DFT results

YPtCd₂ [No. 62]; DFT (r2SCAN); volume 22 Å³/atom